Calculated properties

- p(2×2) buckled-dimer reconstruction of clean Si(100), band of the rock of CH3 bonded to N (mixed with the antisymmetric deformation of CH3 bonded to N; the highest in wavenumber of 3 such; one mode per cell) at the reacting site after the step SiMe3(NMe2) → SiMe3* + NMe2*, 1.2 nm² cell: rev-vdW-DF2 (remark: the product may have lower forms) harmonic wavenumber 1253 cm-1
- OH-terminated α-cristobalite SiO₂(101) with 4.9 single Si-OH groups per nm², loss peak (mostly the O-H stretch of OH bonded to Hf and Si) in the infrared difference spectrum (after less before, reacting groups only, field normal to the surface, 20 cm-1 line width) of the step Hf-O-H* + SiCl4 → Hf-O-SiCl3* + HCl (earlier: HfCl4 binds at O-H and loses Cl as HCl, then H2O replaces the grafted group's Cl with OH, releasing HCl (three times)), 1.6 nm² cell: r²SCAN+rVV10 (remark: such values missed their lab check in r2SCAN+rVV10; the product may have lower forms) harmonic wavenumber 3689 cm-1
- β-Si₃N₄(0001) surface terminated with 6.0 NH₂ and 6.0 NH per nm², band of the bend of NH bonded to two Si (mixed with the wag of NH2 bonded to Si; the lower in wavenumber of 2 such; one mode per cell) at the reacting site after the step N-H* + MoCl5 → N-MoCl4* + HCl, 1.5 nm² cell: PBEsol (remark: such values missed their lab check in r2SCAN+rVV10; the product may have lower forms; less sure, as it couples to atoms that were held) harmonic wavenumber 701 cm-1
- monoclinic HfO2 (P21/c), interstitial F next to interstitial H, charge +1, C1 symmetry, local vibrational mode: the 3rd highest of 3, a bend or wag of H across its bond to O: r²SCAN (remark: may lie within the host's longitudinal optical band) harmonic wavenumber 840 cm-1, harmonic wavenumber (¹⁸O in place of ¹⁶O at an O 0.97 Å from the defect's H) 838 cm-1